DFT results

Zr4Te3SeH4I4 (R3m) was studied in rVV10, where its lowest optical phonon at the zone centre (negative if imaginary) equals 82.22 cm⁻¹.
Within PET-OMat-S (machine-learned potential), rhombohedral GdCuSTe (R-3m, #166) (uniaxially strained by +0.5% along [0001]) is found to have a volume of 24.3 Å³ per atom.
cubic xenon (Im-3m, #229) was studied in HSEsol (remark: doubtful: it includes the strain energy of another functional's geometry), where its energy relative to the hcp structure equals 2.72 meV/atom.
Within r²SCAN+D3(BJ), trigonal ZrTaSTe3 (P3m1, #156) ((0001) in-plane biaxial strain of -1.5%) (remark: doubtful) is found to have an energy relative to the unstrained cell of 4.247 meV/atom.
Within mBJ, rhombohedral antimony sulfide (R-3c, #167) is found to have a median energy of the optical transitions of 4.132 eV.
Within r²SCAN, orthorhombic YAlGeO5 (Pbam, #55) (sheared by +3.38% between the [100] and [001] axes) (remark: doubtful) is found to have a hole mass (harmonic mean over directions) of 1.720 m_e.
Within optPBE-vdW, monoclinic Cs2CaCd2S4 (C2/m, #12) is found to have a volume of 29.8 Å³ per atom.
Within HSE, tetragonal Ta4AlSn (I422, #97) (fixed Ta4AlGe cell) is found to have a density of states within about 0.2 eV of the Fermi level of 0.449 states/eV per atom.